rhombohedral germanium telluride (11-20)/trigonal calcium metaantimonate (10-11) by r2SCAN+rVV10 with HSE06 band edges -> E_v(GeTe) - E_v(CaSb2O6) 3.40 eV, E_c(GeTe) - E_c(CaSb2O6) -0.70 eV
orthorhombic calcium scandate (100)/trigonal Hf2N2S(0001) by r2SCAN+rVV10 with HSE06 band edges -> E_v(CaSc2O4) - E_v(Hf2N2S) -1.35 eV, E_c(CaSc2O4) - E_c(Hf2N2S) 2.10 eV